{"compound": "C4Ti2WZr", "space_group": "R-3m", "system": "-1.5% biaxial strain in the (0001) plane", "method": "PBEsol", "lattice constant a [Å]": 3.063, "cell length c [Å]": 30.84, "crystallographic density D_x [g/cm^3]": 8.323, "mean nearest-neighbour distance [Å]": 2.165, "distance from titanium to the closest atom in its first coordination shell [Å]": 2.141, "maximum first-shell bond length around titanium [Å]": 2.174}
{"compound": "GeO2", "space_group": "C2/c", "system": "+0.5% biaxial strain in the (001) plane", "measured": "unstrained GeO2 (phase not stated): density 4.228 g/cm³ (given as specific gravity)", "method": "PBEsol", "lattice constant a [Å]": 9.229, "cell parameter along the b axis [Å]": 4.989, "cell length c [Å]": 9.034, "crystallographic density D_x [g/cm^3]": 3.656, "mean nearest-neighbour distance [Å]": 1.738, "distance from oxygen to the closest atom in its first coordination shell [Å]": 1.722}
{"compound": "IrPdPt2Si4", "space_group": "Pm", "system": "-1.5% uniaxial strain along [001]", "method": "PBE", "lattice constant a [Å]": 5.570, "cell parameter along the b axis [Å]": 3.613, "cell length c [Å]": 5.947, "crystallographic density D_x [g/cm^3]": 11.12, "mean nearest-neighbour distance [Å]": 2.423, "distance from iridium to the closest atom in its first coordination shell [Å]": 2.413}
{"compound": "InGaPAs", "space_group": "Pmm2", "method": "PBEsol", "lattice constant a [Å]": 4.051, "cell parameter along the b axis [Å]": 4.078, "cell length c [Å]": 5.802, "crystallographic density D_x [g/cm^3]": 5.032, "mean nearest-neighbour distance [Å]": 2.450}